First-principles data

Zr2S2SeTe [#6] was studied in PBE+D3(BJ), where its average spacing between adjacent layers equals 6.111 Å.
W2MoS3Se3 [#8] was studied in PBE+D3(BJ), where its average spacing between adjacent layers equals 6.264 Å.
In3GaTe2Se2 [Cm] was studied in PBE+D3(BJ), where its average spacing between adjacent layers equals 8.550 Å.
Hf2S2SeTe [#6] was studied in PBE+D3(BJ), where its average spacing between adjacent layers equals 6.135 Å.
MnFeP2S6 [#5] was studied in rev-vdW-DF2, where its average spacing between adjacent layers equals 6.293 Å.
Within r²SCAN+D3(BJ), Sn3S2Se4 [#12] is found to have an average spacing between adjacent layers of 6.153 Å.
NbHfSe2Te2 [#10] was studied in rev-vdW-DF2, where its average spacing between adjacent layers equals 6.573 Å.
NiSePS2 [C2] was studied in PBE+D3(BJ), where its average spacing between adjacent layers equals 6.225 Å.
InTaS2Se2 [#6] was studied in PBE+D3(BJ), where its average spacing between adjacent layers equals 5.804 Å.
Within PBE+D3(BJ), Sb4Se3Te3 [Pm] is found to have an average spacing between adjacent layers of 9.672 Å.
BiSb3Se3Te3 [#6] was studied in PBE+D3(BJ), where its average spacing between adjacent layers equals 9.699 Å.
Within PBE+D3(BJ), Hf3ZrS8 [P2/m] is found to have an average spacing between adjacent layers of 5.748 Å.
Within PBE+D3(BJ), β-V2O5 [P21/m] is found to have an average spacing between adjacent layers of 7.225 Å.
SnSSe [#8] was studied in r²SCAN+D3(BJ), where its average spacing between adjacent layers equals 6.123 Å.
Within PBE+D3(BJ), W5S6Se4 [#8] is found to have an average spacing between adjacent layers of 6.230 Å.
VPtSe2Te2 [#8] was studied in PBE+D3(BJ), where its average spacing between adjacent layers equals 5.679 Å.
WSeTe [#6] was studied in r²SCAN+D3(BJ), where its average spacing between adjacent layers equals 6.904 Å.
Within PBE+D3(BJ), SbVS4 [#10] (remark: doubtful) is found to have an average spacing between adjacent layers of 5.439 Å.
Within rev-vdW-DF2, WMoTe4 [C2/m] is found to have an average spacing between adjacent layers of 7.038 Å.
TiMoTe4 [#12] was studied in rev-vdW-DF2, where its average spacing between adjacent layers equals 6.858 Å.
AlCl3 [C2/m] was studied in PBE+D3(BJ), where its average spacing between adjacent layers equals 5.811 Å.
Within PBE+D3(BJ), TiSnSe4 [#12] is found to have an average spacing between adjacent layers of 5.789 Å.
Within PBE+D3(BJ), HfZrS4 [#10] is found to have an average spacing between adjacent layers of 5.735 Å.
Bi2Br3I3 [Cm] was studied in PBE+D3(BJ), where its average spacing between adjacent layers equals 6.768 Å.